Task: estimate the transition-state theory on optB88-vdW//r2SCAN+rVV10 result for MoCl5 adsorbed on a full inhibitor layer of pyridine (bound by pyridine → C5H4N* + ½ H2; 4.7 per nm²), less one molecule per cell, on pristine W(110) (1.48 nm² cell) (remark: not checked against measurements; the inhibitors move aside, over an unknown barrier; with estimated vibrations).
Answer: Arrhenius desorption activation energy of the intact molecule at 400 °C 4.05 eV, log10(k_des/s⁻¹) for molecular desorption at 250 °C -20.4, log10(k_des/s⁻¹) for molecular desorption at 400 °C -11.6 and log10(k_des/s⁻¹) for molecular desorption at 550 °C -6.1

Q: What does transition-state theory on optB88-vdW//r2SCAN+rVV10 give for tetrakis(ethylmethylamido)hafnium adsorbed on a full inhibitor layer of butanethiol (bound by BuSH + OH* → C4H9S* + H2O; 3.3 per nm²), less one molecule per cell, on amorphous HfO2 with 6.7 OH per 100 Å² of surface (1.19 nm² cell) (remark: not checked against measurements; one patch of a glass that a learned potential made; with estimated vibrations)?
A: The Arrhenius desorption activation energy of the intact molecule at 250 °C is 1.38 eV, the log10(k_des/s⁻¹) for molecular desorption at 150 °C is 3.9, the log10(k_des/s⁻¹) for molecular desorption at 250 °C is 7.1 and the log10(k_des/s⁻¹) for molecular desorption at 350 °C is 9.2.

Task: estimate the transition-state theory on HSE06-D3(BJ)//r2SCAN+rVV10 result for bis(cyclopentadienyl)ruthenium adsorbed on a full inhibitor layer of trimethoxy(propyl)silane (bound by Si(nPr)(OMe)3 + H* → SiC5H13O2* + CH4O; 2.8 per nm²), less one molecule per cell, on amorphous SiO2 with 4.1 OH per 100 Å² of surface (1.45 nm² cell) (remark: not checked against measurements; one patch of a glass that a learned potential made; the slab has a lower form; with estimated vibrations).
Answer: Arrhenius desorption activation energy of the intact molecule at 250 °C 0.63 eV, log10(k_des/s⁻¹) for molecular desorption at 150 °C 8.7, log10(k_des/s⁻¹) for molecular desorption at 250 °C 10.2 and log10(k_des/s⁻¹) for molecular desorption at 350 °C 11.2

Task: estimate the transition-state theory on optB88-vdW//r2SCAN+rVV10 result for RuO4 adsorbed on W native oxide, modeled as a-WO3 with 4.1 OH/nm² (1.46 nm² cell) (remark: not checked against measurements; one patch of a glass that a learned potential made).
Answer: Arrhenius desorption activation energy of the intact molecule at 250 °C 0.58 eV, log10(k_des/s⁻¹) for molecular desorption at 150 °C 8.8, log10(k_des/s⁻¹) for molecular desorption at 250 °C 10.1, log10(k_des/s⁻¹) for molecular desorption at 350 °C 11.0 and log10(k_des/s⁻¹) for molecular desorption at 450 °C 11.6

Task: estimate the transition-state theory on r2SCAN+rVV10 result for MoCl5 adsorbed on a full inhibitor layer of 1,3-dimethylimidazol-2-ylidene (bound by IMe → C5H7N2* + ½ H2; 3.4 per nm²), less one molecule per cell, on clean TiN(100) (1.78 nm² cell) (remark: not checked against measurements; its electronic state is in doubt; with estimated vibrations).
Answer: Arrhenius desorption activation energy of the intact molecule at 400 °C 5.85 eV, base-10 logarithm of the Arrhenius A factor for non-dissociative desorption in s⁻¹ at 400 °C 19.3, log10(k_des/s⁻¹) for molecular desorption at 250 °C -37.1, log10(k_des/s⁻¹) for molecular desorption at 400 °C -24.5 and log10(k_des/s⁻¹) for molecular desorption at 550 °C -16.5

Q: What does transition-state theory on optB88-vdW//r2SCAN+rVV10 give for (dimethylamino)dimethyl(octyl)silane adsorbed on pristine Ru(0001) (1.57 nm² cell) (remark: not checked against measurements; crowded by its periodic images)?
A: The Arrhenius desorption activation energy of the intact molecule at 250 °C is 2.13 eV, the log10(k_des/s⁻¹) for molecular desorption at 150 °C is -3.8, the log10(k_des/s⁻¹) for molecular desorption at 250 °C is 1.0, the log10(k_des/s⁻¹) for molecular desorption at 350 °C is 4.3 and the log10(k_des/s⁻¹) for molecular desorption at 450 °C is 6.6.

Q: What does transition-state theory on ωB97M-V//r2SCAN+rVV10 give for Hf(NO3)4 adsorbed on non-crystalline Si3N4 with 4.3 surface NH2 and 4.3 surface NH per square nanometer (1.16 nm² cell) (remark: not checked against measurements; one patch of a glass that a learned potential made; the slab has a lower form)?
A: The Arrhenius desorption activation energy of the intact molecule at 250 °C is 1.85 eV, the log10(k_des/s⁻¹) for molecular desorption at 150 °C is -2.4, the log10(k_des/s⁻¹) for molecular desorption at 250 °C is 1.9, the log10(k_des/s⁻¹) for molecular desorption at 350 °C is 4.7 and the log10(k_des/s⁻¹) for molecular desorption at 450 °C is 6.7.

Q: What does transition-state theory on r2SCAN+rVV10 give for H2O adsorbed on a full inhibitor layer of ethanol (bound by EtOH → C2H5O* + ½ H2; 5.9 per nm²) on pristine Mo(110) (1.54 nm² cell) (remark: this method missed its lab check on layers' densities and losses; includes a rearrangement of the surface; the reference surface relaxed to a lower form)?
A: The Arrhenius desorption activation energy of the intact molecule at 250 °C is 0.58 eV, the base-10 logarithm of the Arrhenius A factor for non-dissociative desorption in s⁻¹ at 250 °C is 16.9, the log10(k_des/s⁻¹) for molecular desorption at 150 °C is 10.0, the log10(k_des/s⁻¹) for molecular desorption at 250 °C is 11.3, the log10(k_des/s⁻¹) for molecular desorption at 350 °C is 12.2 and the log10(k_des/s⁻¹) for molecular desorption at 450 °C is 12.8.

Q: What does transition-state theory on optB88-vdW//r2SCAN+rVV10 give for tetrakis(dimethylamido)hafnium adsorbed on a full inhibitor layer of acetic acid (bound by AcOH → C2H3O2* + ½ H2; 6.7 per nm²), less one molecule per cell, on pristine Cu(111) (1.48 nm² cell) (remark: not checked against measurements; with estimated vibrations)?
A: The Arrhenius desorption activation energy of the intact molecule at 250 °C is 0.86 eV, the log10(k_des/s⁻¹) for molecular desorption at 150 °C is 8.8, the log10(k_des/s⁻¹) for molecular desorption at 250 °C is 10.8 and the log10(k_des/s⁻¹) for molecular desorption at 350 °C is 12.1.

Task: estimate the transition-state theory on optB88-vdW//r2SCAN+rVV10 result for (cyclopentadienyl)trimethoxohafnium adsorbed on amorphous Al2O3 with 7.2 OH per 100 Å² of surface (1.11 nm² cell) (remark: not checked against measurements; one patch of a glass that a learned potential made; the slab has a lower form).
Answer: Arrhenius desorption activation energy of the intact molecule at 250 °C 1.85 eV, log10(k_des/s⁻¹) for molecular desorption at 150 °C 0.7, log10(k_des/s⁻¹) for molecular desorption at 250 °C 4.9, log10(k_des/s⁻¹) for molecular desorption at 350 °C 7.8 and log10(k_des/s⁻¹) for molecular desorption at 450 °C 9.8

Q: What does transition-state theory on optB88-vdW//r2SCAN+rVV10 give for tricarbonyl(trimethylenemethane)ruthenium adsorbed on a full inhibitor layer of aniline (bound by aniline → C6H6N* + H*; 4.5 per nm²), less one molecule per cell, on bare C54-TiSi2(001) slab (1.57 nm² cell) (remark: not checked against measurements; the slab has a lower form; with estimated vibrations)?
A: The Arrhenius desorption activation energy of the intact molecule at 250 °C is 0.71 eV, the log10(k_des/s⁻¹) for molecular desorption at 150 °C is 9.0, the log10(k_des/s⁻¹) for molecular desorption at 250 °C is 10.7 and the log10(k_des/s⁻¹) for molecular desorption at 350 °C is 11.8.

Q: What does transition-state theory on ωB97M-V//r2SCAN+rVV10 give for bis(2,4-dimethylpentadienyl)ruthenium adsorbed on amorphous Ta2O5 with 4.7 OH per 100 Å² of surface (1.27 nm² cell) (remark: not checked against measurements; one patch of a glass that a learned potential made; the slab has a lower form)?
A: The Arrhenius desorption activation energy of the intact molecule at 250 °C is 1.36 eV, the log10(k_des/s⁻¹) for molecular desorption at 150 °C is 2.1, the log10(k_des/s⁻¹) for molecular desorption at 250 °C is 5.2, the log10(k_des/s⁻¹) for molecular desorption at 350 °C is 7.3 and the log10(k_des/s⁻¹) for molecular desorption at 450 °C is 8.8.